{"formula": "2H-molybdenum disulphide", "sg": "#194", "case": "sodium interstitial defect (Na(i))", "xc": "HSE06", "remark": "a lower state may be missing; this method missed its lab check", "highest stable charge state [e]": 1, "lowest stable charge state q [e]": 0.00}
{"formula": "tetragonal perovskite BTO", "case": "molybdenum dopant on a titanium site (MoTi)", "xc": "DD-RSH-CAM", "remark": "the perfect host is probably unstable at 0 K; a further charge may be stable", "highest stable charge state [e]": 2, "lowest stable charge state q [e]": -3}